Simulation summary

| Formula | Space group | System | Functional | Remark | ¹⁹F principal hyperfine coupling constant (smallest in magnitude) [MHz] | Intermediate-magnitude principal value of the ¹⁹F hyperfine tensor [MHz] | ¹⁹F hyperfine A-tensor eigenvalue with the largest absolute value [MHz] | Core spin-polarization component of the ¹⁹F isotropic HFCC [MHz] |
|---|---|---|---|---|---|---|---|---|
| InGaZnO4 (IGZO) | P2/m | F–Al defect pair (F_i–Al_Ga), Ga and Zn ordered in rows, charge 0, spin 1/2, about C1 symmetry, nucleus: F with 1 Al at 1.78 Å and 2 Zn at 1.97 to 2.13 Å, part of the defect, 2.18 Å from the atom with the most spin | HSE06 | in a test radical the isotropic part was over 25% off the all-electron value | -12.0 | -13.0 | 256 | -60.0 |
| Si (silicon) | - | O–F defect pair (O_i–F_i), charge 0, spin 1/2, about Cs symmetry, nucleus: F with 1 Si at 1.63 Å, part of the defect, 2.4 Å from the atom with the most spin | HSE06 | this charge is never the stable one; in a test radical the isotropic part was over 25% off the all-electron value | 229 | 230 | 321 | -16.7 |